{"compound": "MgMnSSe", "space_group": "Pmm2", "method": "PW91+U", "remark": "not the ground state", "average electron effective mass [mₑ]": 0.19}